Simulation summary

We ran PBE on gamma-TiAl (101) [P4/mmm] (t_film = 13.9 Å) and found that its density of states within about 0.2 eV of the Fermi energy is 1.114 states/eV per atom. When Al1 Cu2 Ga1 O4 (112̄0) [P3̄m1] (t_film = 4.4 Å) is calculated with PBE (remark: doubtful: it includes the strain energy of another functional's geometry), the surface formation energy is 1.12 J/m^2. We ran PBE on Al4 As1 P3 [Amm2] and found that its a-axis lattice constant is 3.933 angstrom, its b-axis length is 7.866 angstrom and its c-axis length is 11.11 angstrom. We ran PBE+D3(BJ) on Ag1 F4 Na3 [Pm3̄m] (remark: doubtful: it includes the strain energy of another functional's geometry) and found that its mixing energy relative to AgF and NaF in the Fm3̄m structure is 25.78 meV/atom.